First-principles data

* YInO3 [Pnma]: DFT-PBEsol mean electronic relative permittivity 4.664, long-wavelength refractive index (mean over directions) 2.160
* CsNaZnS₂ [I4̄m2]: DFT-PBEsol bulk modulus 28 GPa
* Pb2Be2SSe3 [P3m1]: DFT-HSE06 computed band gap 0.64 eV
* Cd₄Bi₆O₁₃ [Amm2], on the lattice of Ca4Bi6O13: DFT-PBEsol (remark: without LO-TO splitting) top optical phonon 630 cm-1
* CoPdNi4 [Cmmm], +0.75% biaxial strain in the (001) plane: DFT-PBEsol volume 11.2 Å³/atom
* TlHSe [Pm]: DFT-HSE06 (remark: doubtful: it includes the strain energy of another functional's geometry) energy of formation -0.20 eV/atom
* BaSrGaGe [Amm2]: DFT-PBEsol density of states within about 0.2 eV of the Fermi level 0.584 states/eV per atom, mean Fermi velocity 2.582 10⁵ m/s, shear modulus (Hill average) 20.09 GPa, Young's modulus (Hill average) 49.54 GPa, Drude plasma energy (mean over directions) 1.939 eV, resistivity times mean free path, ρλ (mean over directions) 40.66 10⁻¹⁶ Ω m²
* ordered Sn₀.₅Ge₀.₅S₂ [I4̄]: sX-LDA (remark: doubtful: it relaxed to a cell whose proportions differ from the given one's by over 8%) mean electron mass 0.31 m_e
* PtSeS [P2/m]: DFT-HSE06 computed band gap 0.93 eV
* MnFe2Pt3 [P2/m], on the lattice of MnFe2Ni3: optB88-vdW (remark: doubtful) net moment 0.32 μB/atom
* Ca₂CdIBr₅ [Cm]: rVV10 bulk modulus 18 GPa
* N2S3O2 [C2/c], at 8 GPa: rVV10 computed band gap 0.89 eV